Calculated properties

Formula	Symmetry	System	Functional	Remark	Result
trigonal Ga₃AsSb₂	P3m1, No. 156	(0001) in-plane biaxial strain of +1%	r2SCAN	doubtful	DOS near EF (about ±0.2 eV) 0.020 states/eV per atom
orthorhombic V₂BiAuO₆	Pmm2, No. 25	-	PBEsol	-	DOS near EF (about ±0.2 eV) 0.394 states/eV per atom; spin polarization near the Fermi level 45.55 %; maximum local spin moment 0.658 μB
monoclinic Ru₄HfSrSi₄	C2/m, No. 12	+1.6% equibiaxial strain in (010), other strain components zero	RPBE	-	DOS near EF (about ±0.2 eV) 0.492 states/eV per atom
orthorhombic V₃Ta₃Sb₂	Pmm2, No. 25	-	PBE	doubtful	DOS near EF (about ±0.2 eV) 0.500 states/eV per atom
kappa-carbide AlFe₃C	-	(110) in-plane biaxial strain of -0.75%	PBEsol	doubtful	DOS near EF (about ±0.2 eV) 1.174 states/eV per atom; maximum local spin moment 0.597 μB; average in-plane stress (tensile positive) -1.858 GPa
orthorhombic VNbN₂	Pmm2, No. 25	(001) in-plane biaxial strain of +0.8%	PBE	-	DOS near EF (about ±0.2 eV) 0.132 states/eV per atom; strain energy Es 2.743 meV/atom; average in-plane stress (tensile positive) 5.543 GPa
cubic NbHfLaKO₆	F4̄3m, No. 216	-	PBEsol	-	DOS near EF (about ±0.2 eV) 0.247 states/eV per atom
orthorhombic Ga₄CuRu	Pmmm, No. 47	(001) in-plane biaxial strain of +1.5%	LDA	-	DOS near EF (about ±0.2 eV) 0.362 states/eV per atom; strain energy Es 3.582 meV/atom; average in-plane stress (tensile positive) 2.648 GPa
NbS₂	-	2D slab, -3% in-plane uniaxial strain perpendicular to the shortest lattice vector	PBE	-	DOS near EF (about ±0.2 eV) 0.844 states/eV per atom; strain energy Es 7.724 meV/atom; 2D uniaxial stress σ (positive in tension) -2.607 N/m
orthorhombic W₃GeSi₅	Fmm2, No. 42	-	PBEsol	doubtful	DOS near EF (about ±0.2 eV) 0.094 states/eV per atom
rhombohedral Sn₂NiCu₂Ag₃	R3m, No. 160	external pressure of 8 GPa	PBEsol	-	DOS near EF (about ±0.2 eV) 0.343 states/eV per atom
orthorhombic AlIrCu	Pmmm, No. 47	-	LDA	-	DOS near EF (about ±0.2 eV) 0.360 states/eV per atom; mean Fermi speed 7.962 10⁵ m/s